According to HSE06-D3(BJ)//r²SCAN+rVV10, the reaction Ge2H6(g) + H* → GeH3* + GeH4(g) (exchange with a surface group; the molecule's Ge atom gives one of its own H atoms to the leaving group, and takes the surface's) at a surface Si atom on H-passivated Si(111) (1.15 nm² cell) (remark: not checked against measurements) has an E_ads before reaction (negative = bound) of -0.36 eV, a net reaction energy including product desorption, from separated reactants to separated products of -0.29 eV, an energy of reaction from isolated reactants to adsorbed products, before any product desorbs of -0.54 eV and a desorption energy of the volatile product of 0.25 eV.